Computed values

Compound; Space group; Method; Weak magnetisation μ0M [mT]
PbTcO3; Imma; PBEsol; 6.2
LiNbO3-type FeScO3; -; r²SCAN+U; 8.7